Calculated properties

Q: What does r²SCAN+U give for nickel ferrite (NiFe2O4) (#46)?
A: The maximum magnetic moment on an individual atom is 4.00 μ_B, the net magnetization is 1.24 T and the min(E_non-FM) − E_FM is -58 meV per magnetic atom.
When NiFe2O4 (inverse spinel, Fd-3m) is measured, the ordered moment is 4.86 μB (for Fe, tetrahedral A site, neutron diffraction). When NiFe2O4 (spinel, Fd-3m) is measured, the saturation magnetisation is 0.339 T (298 K).

Task: estimate the GGA-PBEsol result for Ti3CrGe8 (C222) (remark: the magnetic order is undecided).
Answer: maximum magnetic moment on an individual atom 1.17 μ_B, net magnetization 0.07 T, abs((N_↑ − N_↓)/(N_↑ + N_↓)) at E_F 37 % and min(E_non-FM) − E_FM 2 meV per magnetic atom

Q: What does r²SCAN+U give for the titanium tantalum oxide TiTa2O6 (#12)?
A: The maximum magnetic moment on an individual atom is 0.66 μ_B and the net magnetization is 0.00 T.

Task: estimate the r²SCAN result for RhSc3Mn2Na4O10 (#156).
Answer: maximum magnetic moment on an individual atom 3.80 μ_B, net magnetization 0.00 T and min(E_non-FM) − E_FM -295 meV per magnetic atom